First-principles data

formula	symmetry	measured	functional	total magnetic moment per atom [μB/atom]
L12 FeNi₃	Pm3̄m	saturation moment per atom 1.22 μB (single crystal, 300 K, atomically ordered, volume magnetization)	r²SCAN+rVV10	1.3
Ni2AuAg	Fm-3m	-	PBEsol	0.1